Calculated properties

TlPuSn2Cl8 (P-1) was studied in r2SCAN+rVV10, where its theoretical least direct gap equals 1.07 eV and its theoretical band gap with spin-orbit coupling equals 0.89 eV. Within r2SCAN+rVV10, Li<sub>2</sub>TlBiCl<sub>6</sub> (R-3, #148) is found to have an energy above hull of 42 meV/atom, a cohesive energy of 3.17 eV/atom, a density of 3.75 g/cm³ and a formation energy with spin-orbit coupling of -1.501 eV/atom. Hf<sub>3</sub>ZnN (C2/m, #12) was studied in r²SCAN, where its states at Fermi level with spin-orbit coupling equals 0.29 per eV per atom and its cohesive energy with spin-orbit coupling equals 5.77 eV/atom. CaSb<sub>2</sub>S<sub>4</sub> (C2, #5) was studied in r2SCAN+rVV10, where its mean electron effective mass equals 0.77 m_e.